Calculated properties

r2SCAN predicts that a small electron polaron in CaAl₄O₇ (C2/c) (remark: no self-trapped carrier was found) has an EST of 0.00 eV.
r2SCAN predicts that a self-trapped hole (STH) in RbNbO₃ (P4mm) has an EST of 0.35 eV, a level position above the VBM of 1.32 eV and a lattice distortion energy of 0.97 eV.
r2SCAN gives a self-trapped hole (STH) in BaSr₂MgSi₂O₈ (P-3m1) an EST of 0.92 eV, a level position above the VBM of 2.52 eV, a lattice distortion energy of 1.60 eV and a migration barrier of 0.11 eV.
r²SCAN+rVV10 gives a self-trapped hole (STH) in Pb₂O₃ (R-3) an EST of 0.14 eV, a level position above the VBM of 0.90 eV and a lattice distortion energy of 0.76 eV.
r2SCAN predicts that a small electron polaron in MgSi₂B₁₂ (Pnma) (remark: no self-trapped carrier was found) has an EST of 0.00 eV.
r2SCAN gives a self-trapped hole (STH) in Cu₂In₂SeS₃ (C2) (remark: no self-trapped carrier was found) an EST of 0.00 eV.
r²SCAN+rVV10 gives a self-trapped hole in Ba(OH)I (Pnma) an EST of 0.57 eV, a level position above the VBM of 1.69 eV, a lattice distortion energy of 1.12 eV and a migration barrier of 0.13 eV.
r2SCAN predicts that a self-trapped hole (STH) in Na₆CdCl₈ (Fm-3m) has an EST of 0.76 eV, a level position above the VBM of 2.57 eV and a lattice distortion energy of 1.81 eV.
r2SCAN gives a self-trapped hole (STH) in Cu₂HgSiTe₂S₂ (C2) (remark: no self-trapped carrier was found) an EST of 0.00 eV.
r²SCAN+rVV10 gives a self-trapped hole (STH) in GeSeS (P2₁/c) (remark: no self-trapped carrier was found) an EST of 0.00 eV.
r2SCAN gives a self-trapped hole (STH) in ScSe₂ (C2/m) (remark: no self-trapped carrier was found) an EST of 0.00 eV.
r²SCAN+rVV10 gives a small electron polaron in Cu₂MgSiTe₄ (I-42m) (remark: no self-trapped carrier was found) an EST of 0.00 eV.